## SiBrI* → SiI* + Br* on the Si/Ti-terminated C54-TiSi2(131) surface (lattice parameters a < b < c)
rev-vdW-DF2 results
remark: the barrier may be far too high, as the path may not begin at the reactant's lowest pose; the saddle is mainly another motion than the bond's breaking
breaking Br-Si bond distance at the TS: 2.33 angstrom
absolute value of the transition-state imaginary frequency, frozen slab: 42 cm-1
transition-state net Bader charge of the adsorbate: -0.46 e
ZPE correction to the forward barrier: -0.01 eV

## SiHBr2(a) → SiHBr(a) + Br(a) on the Si-terminated (110) face of Mo3Si
rev-vdW-DF2 results
breaking Br-Si bond distance at the TS: 2.77 angstrom
absolute value of the transition-state imaginary frequency, frozen slab: 41 cm-1
transition-state net Bader charge of the adsorbate: -0.64 e
ZPE correction to the forward barrier: -0.01 eV

## decomposition of adsorbed SiBr2I to adsorbed SiBrI and adsorbed Br on the silicon-terminated (10-11) face of hexagonal MoSi2
rev-vdW-DF2 results
remark: the surface itself rearranges
breaking Br-Si bond distance at the TS: 2.89 angstrom
absolute value of the transition-state imaginary frequency, frozen slab: 109 cm-1
transition-state net Bader charge of the adsorbate: -0.54 e
ZPE correction to the forward barrier: -0.02 eV

## SiBr2* dissociation to SiBr* + Br* over Si-terminated TiSi(210) (lattice constants b < c < a)
rev-vdW-DF2 results
breaking Br-Si bond distance at the TS: 3.13 angstrom
absolute value of the transition-state imaginary frequency, frozen slab: 75 cm-1
transition-state net Bader charge of the adsorbate: -0.79 e
ZPE correction to the forward barrier: -0.01 eV